Calculated properties

Crystal & Symmetry & Functional & Mean atomic volume [Å³ per atom] \\
\hline
LiTa2MoH6 & C2/m & r2SCAN & 8 \\